DFT results

* pristine TiN(100), H2 adsorbed on a full inhibitor layer of pyrrole (bound by pyrrole → C4H4N* + ½ H2; 3.9 per nm²), 1.78 nm² cell, gas at 10 Pa: transition-state theory on rev-vdW-DF2//r2SCAN+rVV10 (remark: r2SCAN+rVV10 missed its lab check on layers' densities and losses; includes a rearrangement of the surface) log10(equilibrium coverage) of the molecularly adsorbed species at 250 °C, as a fraction of sites and with reactions neglected -9.9
* clean (110) facet of W, bis(acetylacetonato)dioxomolybdenum adsorbed on a full inhibitor layer of acetylacetone (enol) (bound by Hacac → C5H7O2* + ½ H2; 2.7 per nm²), 1.48 nm² cell, gas at 10 Pa: transition-state theory on rev-vdW-DF2//r2SCAN+rVV10 (remark: not checked against measurements; with estimated vibrations) log10(equilibrium coverage) of the molecularly adsorbed species at 250 °C, as a fraction of sites and with reactions neglected -8.3
* amorphous Si3N4 surface with 4.3 NH2 nm⁻² and 4.3 NH nm⁻², H2O adsorbed on a full inhibitor layer of octylphosphonic acid (bound by OctPO3H2 + NH2* → PC8H18O3* + NH3; 4.3 per nm²), 1.16 nm² cell, gas at 10 Pa: transition-state theory on ωB97M-V//r2SCAN+rVV10 (remark: r2SCAN+rVV10 missed its lab check on layers' densities and losses; one patch of a glass that a learned potential made; the slab has a lower form) log10(equilibrium coverage) of the molecularly adsorbed species at 250 °C, as a fraction of sites and with reactions neglected -10.7
* bare Cu(111), tricarbonyl(trimethylenemethane)ruthenium adsorbed on a full inhibitor layer of butyltrihydroxysilane (bound by Si(nBu)(OH)3 → SiC4H11O3* + ½ H2; 5.4 per nm²), 1.48 nm² cell, gas at 10 Pa: transition-state theory on r2SCAN+rVV10 (remark: not checked against measurements; the reference layer relaxed to a lower form; with estimated vibrations) log10(equilibrium coverage) of the molecularly adsorbed species at 250 °C, as a fraction of sites and with reactions neglected -10.9
* methyl-terminated amorphous SiO2 with residual OH (2.8 Si-CH3 and 1.4 OH per nm²), a model of SiOCH, bis(1-dimethylamino-2-propoxo)nickel adsorbed on a full inhibitor layer of (dimethylamino)trimethylsilane (bound by SiMe3(NMe2) + H* → SiC3H9* + C2H7N; 0.7 per nm²), 1.45 nm² cell, gas at 10 Pa: transition-state theory on rev-vdW-DF2//r2SCAN+rVV10 (remark: not checked against measurements; one patch of a glass that a learned potential made; the slab may have a lower form; with estimated vibrations) log10(equilibrium coverage) of the molecularly adsorbed species at 250 °C, as a fraction of sites and with reactions neglected -8.3
* a-HfO2 with a surface OH coverage of 6.7 per nm², HfCl4 adsorbed on a full inhibitor layer of 1-hexyne (bound by BuCCH + OH* → C6H9* + H2O; 5.0 per nm²), less one molecule per cell,, 1.19 nm² cell, gas at 10 Pa: transition-state theory on ωB97M-V//r2SCAN+rVV10 (remark: not checked against measurements; it binds more strongly between the inhibitors; one patch of a glass that a learned potential made; rates may be too high at low temperature; with estimated vibrations) log10(equilibrium coverage) of the molecularly adsorbed species at 250 °C, as a fraction of sites and with reactions neglected -6.8
* a-MoO3 with 4.1 OH/nm² (Mo native oxide model), HfCl4 adsorbed on a full inhibitor layer of ethanol (bound by EtOH + OH* → C2H5O* + H2O; 3.4 per nm²), 1.46 nm² cell, gas at 10 Pa: transition-state theory on ωB97M-V//r2SCAN+rVV10 (remark: not checked against measurements; its electronic state is in doubt; one patch of a glass that a learned potential made; with estimated vibrations) log10(equilibrium coverage) of the molecularly adsorbed species at 250 °C, as a fraction of sites and with reactions neglected -0.1
* clean (110) facet of Mo, Mo(CO)6 adsorbed on a full inhibitor layer of hexafluoroacetylacetone (enol) (bound by Hhfac → C5HO2F6* + ½ H2; 2.6 per nm²), less one molecule per cell,, 1.54 nm² cell, gas at 10 Pa: transition-state theory on r2SCAN+rVV10 (remark: not checked against measurements; with estimated vibrations) log10(equilibrium coverage) of the molecularly adsorbed species at 250 °C, as a fraction of sites and with reactions neglected -5.4
* bare amorphous Al2O3, bis(ethylcyclopentadienyl)ruthenium adsorbed on a full inhibitor layer of aniline (bound by aniline → C6H6N* + H*; 2.7 per nm²), less one molecule per cell,, 1.11 nm² cell, gas at 10 Pa: transition-state theory on rev-vdW-DF2//r2SCAN+rVV10 (remark: not checked against measurements; crowded by its periodic images; one patch of a glass that a learned potential made; with estimated vibrations) log10(equilibrium coverage) of the molecularly adsorbed species at 250 °C, as a fraction of sites and with reactions neglected -4.0
* hydroxylated monoclinic ZrO2(-111), with 4.5 bridging OH per nm², carrying the product of O-H* + MoOCl4 → O-MoOCl3* + HCl, H2 adsorbed, 1.33 nm² cell, gas at 10 Pa: transition-state theory on r2SCAN+rVV10 (remark: not checked against measurements) log10(equilibrium coverage) of the molecularly adsorbed species at 250 °C, as a fraction of sites and with reactions neglected -8.0
* amorphous TiO2 (4.1 OH/nm²) after O-H* + RuCpEt(CO)2 → O-Ru(C5H5)(CO)2* + C2H6, H2 adsorbed, 1.46 nm² cell, gas at 10 Pa: transition-state theory on ωB97M-V//r2SCAN+rVV10 (remark: not checked against measurements; one patch of a glass that a learned potential made) log10(equilibrium coverage) of the molecularly adsorbed species at 250 °C, as a fraction of sites and with reactions neglected -7.8
* Si(110):H with one Si–H bond per top-layer atom, tricarbonyl(2,3-dimethylbutadiene)ruthenium adsorbed, 1.25 nm² cell, gas at 10 Pa: transition-state theory on r2SCAN+rVV10 (remark: not checked against measurements) log10(equilibrium coverage) of the molecularly adsorbed species at 250 °C, as a fraction of sites and with reactions neglected -10.2